Simulation summary

crystal & theory & remark & energy of Mo in the substitutional position above its ground-state configuration there [eV] & energy of the Mo_Ru–V_Ru pair relative to the most stable Mo state there [eV] \\
\hline
Mo transport along the (10-12)/[1-210] symmetric tilt grain boundary in hexagonal close-packed Ru & RPBE & the same calculation in r2SCAN missed its lab check & 0.00 & 1.55 \\